Calculated properties

Compound & Space group & System & Functional & Remark & ΔE relative to the P-6m2 configuration [meV/atom] \\
\hline
Mo2SSe3 & P-3m1 & P-3m1 order with 5% unlike pairs & GGA-PBE & doubtful: it includes the strain energy of another functional's geometry & -1.722 \\